First-principles data

rev-vdW-DF2//r2SCAN+rVV10 gives the reaction Si-H* + Al(NMe2)3 → Si-Al(NMe2)2* + HNMe2 (ligand exchange on a hydrogen-ended surface) on Si(100)-(2×1):H (one H per dimer atom) (cell area 1.18 nm²) (remark: not checked against measurements) a binding energy of the reactant to the surface (negative if bound) of -0.67 eV, a reaction energy from separated reactants to separated products of -0.05 eV, a ΔE (separated reactants → adsorbed products, before desorption) of -1.38 eV and a desorption energy of the gas-phase product of 1.33 eV. HSE06-D3(BJ)//r2SCAN+rVV10 gives the reaction O-SnCl3* + NH3 → O-SnCl2(NH2)* + HCl (co-reactant's ligand exchange; following O-H* + SnCl4 → O-SnCl3* + HCl; the grafted Sn is bonded to one O of the surface) on α-cristobalite SiO2(101) slab with 4.9 single Si–OH groups per square nanometer of surface (cell area 1.63 nm²) (remark: not checked against measurements) a binding energy of the reactant to the surface (negative if bound) of -1.36 eV, a reaction energy from separated reactants to separated products of 0.46 eV, a reaction energy at the best site found, after byproduct desorption and relative to the separated reactants of 0.42 eV, a ΔE (separated reactants → adsorbed products, before desorption) of -0.04 eV and a desorption energy of the gas-phase product of 0.50 eV. r2SCAN+rVV10 predicts that the reaction Ge-H* + SiH(NMe2)3 → Ge-NMe2* + SiH2(NMe2)2 (ligand's swap with surface hydrogen) on Ge(100)-(2×1):H, one H per surface dimer atom (1.28 nm² supercell) (remark: not checked against measurements) has an E_ads of the unreacted molecule (negative = bound) of -0.57 eV, a reaction energy from separated reactants to separated products of 0.62 eV, an E(separated products, best site found) − E(separated reactants) of 0.53 eV, a reaction energy ΔE, separated reactants → adsorbed products (before desorption) of 0.13 eV and a desorption energy of the gaseous product of 0.49 eV.